Computed values

compound & symmetry & case & theory & remark & result \\
\hline
Al2Ti & Pmmn, no. 59 & (010) surface plane, slab thickness = 7.5 Å & r²SCAN & - & E_vac − E_F 4.02 eV \\
In2Ni6C & Fm-3m, no. 225 & neutral V_C, calculated in a cell of 36 atoms & TM & - & average DOS within approximately ±0.4 eV of the Fermi level 0.511 states/eV per atom \\
GaTi2C & R3m, no. 160 & (11-20) surface plane, slab thickness = 6.1 Å & r2SCAN+SOC & doubtful: it includes the strain energy of another functional's geometry & γ_surf 2.37 J/m2 \\
PbLaO2Cl & P2_1/m, no. 11 & (001) surface plane, slab thickness = 15.8 Å & HSE & - & calculated smallest direct gap 4.133 eV \\
Ru2BaO8 & C2/m, no. 12 & - & HSE & doubtful & calculated bandgap energy 1.07 eV \\
YHOSe & P21/m & (010) surface, 13.8 Å film & r²SCAN & - & calculated smallest direct gap 2.913 eV \\
GaAl2Mn3Sc6C3 & C2/m, no. 12 & - & PET-OMat-S (machine-learned potential) & - & V/N 15.3 Å^3/atom \\
Ni3ZrGe2 & P6_3/mmc, no. 194 & - & GGA-PBEsol & - & average DOS within approximately ±0.4 eV of the Fermi level 0.637 states/eV per atom; G_VRH 51.27 GPa; isotropic Young's modulus in the Voigt–Reuss–Hill (VRH) scheme 140.2 GPa; elastic constant C11 268.4 GPa; elastic constant C12 198.8 GPa; elastic constant C13 109.4 GPa \\
SnCdTlKTe4 & I222, no. 23 & - & r²SCAN & - & V/N 34.4 Å^3/atom \\
InRh3 & I4/mmm, no. 139 & Ni_Rh (site 2 of 2), 16.7% Ni substitution & WC & - & average DOS within approximately ±0.4 eV of the Fermi level 1.120 states/eV per atom \\
TiNb2Mo6 & P-31m & - & r2SCAN+rVV10 & doubtful: it includes the strain energy of another functional's geometry & formation energy -0.09 eV/atom \\
In3Hg2Li3Se8 & P-4, no. 81 & - & r²SCAN & - & formation energy -0.85 eV/atom \\